First-principles data

Task: estimate the r²SCAN+rVV10 result for the band of the rock of CH2 bonded to C and N (mixed with the rock of CH3 bonded to C; one mode per cell) at the reacting site before the step O-Hf(NEtMe)(OH)2* + H2O → O-Hf(OH)3* + HNEtMe (earlier: Hf(NEtMe)4 binds at O-H and loses NEtMe as HNEtMe, then H2O replaces the grafted group's NEtMe with OH, releasing HNEtMe (twice)) on α-cristobalite SiO2(101) with 4.9 single silanols per nm² (1.6 nm² cell).
Answer: proportion of the band due to the named motion 46 %

Q: What does r²SCAN+rVV10 give for the band of the bend of NH bonded to Hf and Si (one mode per cell) at the reacting site after the step N-Hf(NH2)(NEtMe)2* + NH3 → N-Hf(NH2)2(NEtMe)* + HNEtMe (earlier: Hf(NEtMe)4 binds at N-H and loses NEtMe as HNEtMe, then NH3 replaces the grafted group's NEtMe with NH2, releasing HNEtMe) on β-Si3N4(0001) with 6.0 NH2 and 6.0 NH per nm² (1.5 nm² cell) (remark: the product may have lower forms)?
A: The proportion of the band due to the named motion is 73 %.

Q: What does r²SCAN+rVV10 give for the band of the wag of GeH2 bonded to C and Si (mixed with the rock of CH3 bonded to Ge; one mode per cell) at the reacting site after the step GeH3CH3(g) → GeH2CH3* + H* (at the two atoms of one dimer (bare Si and bare Si)) on clean Si(001)-2×1 (2.4 nm² cell) (remark: the product may have lower forms)?
A: The proportion of the band due to the named motion is 72 %.

Task: estimate the r²SCAN+rVV10 result for the band of the Hf-O stretch of OH bonded to Hf (mixed with the torsion of OH bonded to Hf; 3 modes per cell) at the reacting site before the step O-H* + HfI4 → O-HfI3* + HI on hydroxyl-terminated monoclinic HfO2(-111) with 2.3 terminal and 2.3 bridged OH per nm² (cell covering 1.3 square nanometres) (remark: less sure, as it couples to atoms that were held).
Answer: proportion of the band due to the named motion 70 %